Simulation summary

crystalline Ru3Ti on amorphous HfO2 with 7 O/nm² between them by r²SCAN (remark: a learned potential made the glass) → electrode work function (WF) after interface cleavage 5.294 eV, rigid work of separation 2.685 J m⁻²